First-principles data

At the PBEsol+DMFT at 600 K, paramagnetic level, tetragonal SrBiMn2O6 (space group I4mm, no. 107) shows an instantaneous local moment from dynamical mean-field theory of 3.578 μB, a long-time local moment from DMFT of 3.40 μB and a paramagnetic DMFT band gap of 0.0 eV.

At the PBEsol level, the (001) surface of La3Ni2Ge2 (space group Pbcm) (no spin) shows a surface energy per unit area of 1.00 J m-2.